DFT results

rVV10 gives Sn$_{3}$GeO$_{4}$ (I4mm) (remark: doubtful: the cell and its end members may not have kept one structure) an E$_{mix}$ (ref. SnO and GeO, both P4/nmm) of 6.040 meV/atom.